formula; symmetry; functional; remark; result
Ta2FePtSn2; I-42d; r2SCAN; signs depend on the cell's orientation; "piezoelectric stress coefficient e14 1.16 C m⁻²; piezoelectric stress coefficient e36 1.51 C m⁻²"
WZrMgO6; P42nm; r2SCAN; signs depend on the cell's orientation; "piezoelectric stress coefficient e15 -0.31 C m⁻²; piezoelectric stress coefficient e31 -0.14 C m⁻²; piezoelectric stress coefficient e33 -0.29 C m⁻²"
NbLi7O6; R3; r2SCAN; signs depend on the cell's orientation; "piezoelectric stress coefficient e11 0.33 C m⁻²; piezoelectric stress coefficient e14 0.07 C m⁻²; piezoelectric stress coefficient e15 -0.28 C m⁻²; piezoelectric stress coefficient e22 -0.45 C m⁻²; piezoelectric stress coefficient e31 -0.05 C m⁻²; piezoelectric stress coefficient e33 -0.01 C m⁻²"
Sr2S2O7; Cm; r2SCAN; signs depend on the cell's orientation; "piezoelectric stress coefficient e11 0.10 C m⁻²; piezoelectric stress coefficient e12 0.02 C m⁻²; piezoelectric stress coefficient e13 0.05 C m⁻²; piezoelectric stress coefficient e15 -0.05 C m⁻²; piezoelectric stress coefficient e24 -0.15 C m⁻²; piezoelectric stress coefficient e26 0.06 C m⁻²"
Sm3Si6N11; P4bm; r2SCAN; signs depend on the cell's orientation; "piezoelectric stress coefficient e15 -0.62 C m⁻²; piezoelectric stress coefficient e31 -0.42 C m⁻²; piezoelectric stress coefficient e33 -1.49 C m⁻²"
Pr3Si2O7Cl3; P21; r2SCAN; signs depend on the cell's orientation; "piezoelectric stress coefficient e14 -0.19 C m⁻²; piezoelectric stress coefficient e16 -0.11 C m⁻²; piezoelectric stress coefficient e21 -0.14 C m⁻²; piezoelectric stress coefficient e22 -0.65 C m⁻²; piezoelectric stress coefficient e23 -0.32 C m⁻²; piezoelectric stress coefficient e25 -0.21 C m⁻²"
AlCsF4; P-62m; r2SCAN; signs depend on the cell's orientation; piezoelectric stress coefficient e11 0.06 C m⁻²
AlNb3As6O24; R3; r2SCAN; signs depend on the cell's orientation; "piezoelectric stress coefficient e11 0.02 C m⁻²; piezoelectric stress coefficient e14 -0.06 C m⁻²; piezoelectric stress coefficient e15 0.09 C m⁻²; piezoelectric stress coefficient e22 0.06 C m⁻²; piezoelectric stress coefficient e31 -0.06 C m⁻²; piezoelectric stress coefficient e33 -0.06 C m⁻²"
Al2CaSiO6; Cc; r2SCAN; signs depend on the cell's orientation; "piezoelectric stress coefficient e31 0.01 C m⁻²; piezoelectric stress coefficient e32 0.12 C m⁻²; piezoelectric stress coefficient e33 0.31 C m⁻²; piezoelectric stress coefficient e35 0.06 C m⁻²"
α-GeTe; R3m; r2SCAN+rVV10 and r2SCAN; signs depend on the cell's orientation; "piezoelectric stress coefficient e15 2.71 C m⁻²; piezoelectric stress coefficient e22 -0.72 C m⁻²; piezoelectric stress coefficient e31 -0.21 C m⁻²; piezoelectric stress coefficient e33 1.74 C m⁻²"
HgAg2SiSe2S2; Fmm2; r2SCAN; signs depend on the cell's orientation; "piezoelectric stress coefficient e15 -0.51 C m⁻²; piezoelectric stress coefficient e24 0.26 C m⁻²; piezoelectric stress coefficient e31 0.10 C m⁻²; piezoelectric stress coefficient e32 0.26 C m⁻²; piezoelectric stress coefficient e33 0.04 C m⁻²"
BiCs3O3; P213; r2SCAN+rVV10 and r2SCAN; signs depend on the cell's orientation; piezoelectric stress coefficient e14 0.08 C m⁻²
In2ZnSe2S2; C2; r2SCAN+rVV10 and r2SCAN; signs depend on the cell's orientation; "piezoelectric stress coefficient e14 -0.05 C m⁻²; piezoelectric stress coefficient e16 -0.25 C m⁻²; piezoelectric stress coefficient e21 -0.32 C m⁻²; piezoelectric stress coefficient e22 -0.03 C m⁻²; piezoelectric stress coefficient e23 0.26 C m⁻²; piezoelectric stress coefficient e25 -0.03 C m⁻²"
Sc4MgCaS8; R3m; r2SCAN; signs depend on the cell's orientation; "piezoelectric stress coefficient e15 -0.20 C m⁻²; piezoelectric stress coefficient e22 0.26 C m⁻²; piezoelectric stress coefficient e31 -0.21 C m⁻²; piezoelectric stress coefficient e33 0.46 C m⁻²"
wurtzite BP; P63mc; r2SCAN; signs depend on the cell's orientation; "piezoelectric stress coefficient e15 0.10 C m⁻²; piezoelectric stress coefficient e31 0.14 C m⁻²; piezoelectric stress coefficient e33 -0.33 C m⁻²"
SrCaHf2O6; Pmc21; r2SCAN; signs depend on the cell's orientation; "piezoelectric stress coefficient e15 -0.18 C m⁻²; piezoelectric stress coefficient e24 -0.26 C m⁻²; piezoelectric stress coefficient e31 -0.25 C m⁻²; piezoelectric stress coefficient e32 0.09 C m⁻²; piezoelectric stress coefficient e33 0.10 C m⁻²"
ZnBa2P2; Cmc21; r2SCAN+rVV10 and r2SCAN; signs depend on the cell's orientation; "piezoelectric stress coefficient e15 -0.05 C m⁻²; piezoelectric stress coefficient e24 -0.46 C m⁻²; piezoelectric stress coefficient e31 -0.16 C m⁻²; piezoelectric stress coefficient e32 -0.60 C m⁻²; piezoelectric stress coefficient e33 0.41 C m⁻²"
Zr3Sr5F22; P21212; r2SCAN; signs depend on the cell's orientation; "piezoelectric stress coefficient e14 0.00 C m⁻²; piezoelectric stress coefficient e25 -0.10 C m⁻²; piezoelectric stress coefficient e36 0.06 C m⁻²"
ZnO; P63mc; r2SCAN; signs depend on the cell's orientation; "piezoelectric stress coefficient e15 -0.50 C m⁻²; piezoelectric stress coefficient e31 -0.54 C m⁻²; piezoelectric stress coefficient e33 1.08 C m⁻²"
Cu2CdSiTe2S2; C2; r2SCAN; signs depend on the cell's orientation; "piezoelectric stress coefficient e14 0.04 C m⁻²; piezoelectric stress coefficient e16 0.12 C m⁻²; piezoelectric stress coefficient e21 0.19 C m⁻²; piezoelectric stress coefficient e22 0.12 C m⁻²; piezoelectric stress coefficient e23 -0.05 C m⁻²; piezoelectric stress coefficient e25 -0.04 C m⁻²"
Cd2HgSeS2; Cmc21; r2SCAN+rVV10 and r2SCAN; signs depend on the cell's orientation; "piezoelectric stress coefficient e15 0.24 C m⁻²; piezoelectric stress coefficient e24 0.23 C m⁻²; piezoelectric stress coefficient e31 0.26 C m⁻²; piezoelectric stress coefficient e32 0.21 C m⁻²; piezoelectric stress coefficient e33 -0.43 C m⁻²"
Zn2MgO3; Imm2; r2SCAN; signs depend on the cell's orientation; "piezoelectric stress coefficient e15 0.79 C m⁻²; piezoelectric stress coefficient e24 -0.80 C m⁻²; piezoelectric stress coefficient e31 0.79 C m⁻²; piezoelectric stress coefficient e32 -0.82 C m⁻²; piezoelectric stress coefficient e33 -0.02 C m⁻²"
AlInMgF6; P312; r2SCAN; signs depend on the cell's orientation; "piezoelectric stress coefficient e14 -0.01 C m⁻²; piezoelectric stress coefficient e22 -0.23 C m⁻²"
Cs2S2O6; P63mc; r2SCAN; signs depend on the cell's orientation; "piezoelectric stress coefficient e15 0.00 C m⁻²; piezoelectric stress coefficient e31 0.12 C m⁻²; piezoelectric stress coefficient e33 0.35 C m⁻²"